Computed values

Compound, Case, Method, Remark, Result
Ti(NH3)Cl4*-to-Ti(HCl)(NH2)Cl3* step over the N/Ti-terminated TiN(100) facet, -, harmonic transition-state theory on optB88-vdW//rev-vdW-DF2, the same calculation in rev-vdW-DF2 missed its lab check on barriers, log10 kf(200 °C) in s⁻¹ -2.7; log10 kf(300 °C) in s⁻¹ -0.1; log10 kf(400 °C) in s⁻¹ 1.7; log10 kr (s⁻¹) for the reverse reaction at 300 °C 10.4
monoclinic HfO2(-111) with hydroxyl coverages of 2.3 OH/nm² (terminal) and 2.3 OH/nm² (bridging), "reaction O-H* + Hf(NEt2)4 → O-Hf(NEt2)3* + HNEt2 (first ligand exchange), surface cell area 1.31 nm²", RPBE//r²SCAN+rVV10, not checked against measurements; includes a rearrangement after desorption, desorption energy E_des (gaseous product) -0.91 eV
gaseous Si2Br6⁺, "doublet, cation of: hexabromodisilane", ωB97X-D3(BJ), -, ZPE correction 0.252 eV; harmonic frequency of the softest vibrational mode 28 cm⁻¹; highest harmonic frequency 576 cm⁻¹
amorphous SiO2 film surface with an areal OH density of 4.1/nm², "MoO2Cl2 adsorbed on a full inhibitor layer of trimethoxy(propyl)silane (bound by Si(nPr)(OMe)3 + H* → SiC5H13O2* + CH4O; 2.8 per nm²), lateral cell area 1.45 nm², under 10 Pa of gas", transition-state theory on HSE06-D3(BJ)//r²SCAN+rVV10, not checked against measurements; one patch of a glass that a learned potential made; the slab has a lower form; with estimated vibrations, "log10(equilibrium coverage) of the molecularly adsorbed species at 400 °C, as a fraction of sites and with reactions neglected -9.8"
amorphous In-Zn mixed oxide with a molar In-to-Zn ratio of 1:2, "interstitial H (charge 0; as H on metal; nearest metals Zn at 1.8 Å, Zn at 2.0 Å, In at 2.2 Å, Zn at 3.1 Å and Zn at 3.1 Å)", DFT-r2SCAN, not checked against measurements; a learned potential made the glass; the structure isn't a minimum in HSE06; this form is never the stable one in HSE06, "standard deviation of the full EPR spectrum due to In, Ga and H hyperfine splittings 22.3 mT; square root of the second central moment of the full EPR spectrum due to In, Ga and H hyperfine interactions without the nucleus contributing most 12.4 mT; spin participation number divided by the number of atoms in the cell (N ≈ 160) 0.058"
"tetragonal P42/nmc HfO2 with Sc and Nb substituting 12.5% and 12.5% of the cations, respectively", "unstressed, disorder represented by a single Hf24Sc4Nb4O64 quasirandom cell", r²SCAN+rVV10, not checked against measurements, minimum pseudocubic lattice parameter 5.039 Å; intermediate pseudo-cubic cell parameter 5.046 Å; longest pseudocubic lattice parameter 5.182 Å
Rh(CH2CCH2)(CO)2* decomposition to Rh(CO)2* + CH2CCH2* on an Si-terminated MnP-type RhSi(011) slab with axes labelled so that b < a < c, -, RPBE//rev-vdW-DF2, this method puts whole depositions too far uphill, ΔE of reaction with adsorbates at infinite separation -0.06 eV
polar orthorhombic (Pca21) HfO2 with Al on 6.25% of the cation sites and compensating vacancies on 1.56% of the O sites, "(001) film at +2% biaxial strain, one quasi-random Hf30Al2O63 cell, uniform polarization reversal through the tetragonal structure", HSE06 on r²SCAN+rVV10 geometries, "the tetragonal structure is no minimum here, so the path may pass by others", calculated VBM–CBM gap (at the transition state) 5.21 eV
clean (0001) facet of Ru, "reaction Ta(NMe2)5 → C10H29N5Ta* + H* (by C-H scission; Ta(NMe2)5 = pentakis(dimethylamido)tantalum) at a full inhibitor layer of aniline (bound by aniline → C6H6N* + ½ H2; 1.9 per nm²), lateral cell area 1.57 nm², under 10 Pa of gas", transition-state theory on r²SCAN+rVV10, "not checked against measurements; a product has no bond to the surface, and might desorb; assumes that the H is carried off; with estimated vibrations", "lg(r_net / s⁻¹) per site, competing pathways excluded, T = 150 °C 0.2; lg(r_net / s⁻¹) per site, competing pathways excluded, T = 250 °C -1.1; lg(r_net / s⁻¹) per site, competing pathways excluded, T = 350 °C -1.9"
amorphous Al2O3 film surface with an areal OH density of 7.2/nm², "reaction O-H* + Ru(tmm)(CO)3 → O-Ru(CO)3(tmm·H)* (Ru(tmm)(CO)3 = tricarbonyl(trimethylenemethane)ruthenium) at a full inhibitor layer of acetic acid (bound by AcOH + OH* → C2H3O2* + H2O; 5.4 per nm²), lateral cell area 1.11 nm², under 10 Pa of gas", transition-state theory on ωB97M-V//r²SCAN+rVV10, "not checked against measurements; a surface atom is drawn up, over an unknown barrier; from a constrained structure, not a true saddle; one patch of a glass that a learned potential made; the reference layer relaxed to a lower form; the slab has a lower form; with estimated vibrations", "log10 of the first-order rate constant for reaction of the adsorbed species, in s⁻¹, at 250 °C -27.2"
"amorphous mixed oxide of indium, gallium and zinc in the atomic proportions 1:3:2", "O atom (bonded to 2 In and 2 Zn; 3.45 Å from the defect) at interstitial H (charge -1; as H on metal; nearest metals Ga at 1.5 Å, Zn at 2.5 Å, In at 2.5 Å, Ga at 3.0 Å and Zn at 3.4 Å)", DFT-r2SCAN, "such values missed their lab check; a learned potential made the glass; usually not the lowest form at this charge; the sign means little, as η is near 1", C_Q(¹⁷O) -2.07 MHz; η (EFG) 0.90
the gas-phase reaction Ru(C2H5)Cp(CO) + Si(CH3)(OSiH3)3 → Ru(Si(OSiH3)3)(C2H5)(CH3)Cp(CO), second reactant: a molecular model of a methyl; surface modeled: a low-k organosilicate, ωB97X-D3(BJ), -, Hirshfeld charge on Ru in the product 0.35 e